Calculated properties

| crystal | symmetry | functional | Rashba contribution to the spin texture at the conduction band edge (r2SCAN) [%] | uniaxial spin fraction at the CB edge (r2SCAN) [%] | overall proportion of CBM spin polarization along one axis from r2SCAN [%] | valley splitting at the valence band maximum (r2SCAN) [meV] |
|---|---|---|---|---|---|---|
| Be3CdTe4 | P-4m2, tetragonal | r2SCAN with spin-orbit coupling | 0.00 | 50 | 50 | 0.000 |
| LiZrIrSn | F-43m | r2SCAN with spin-orbit coupling | 0.00 | 50 | 33 | 0.000 |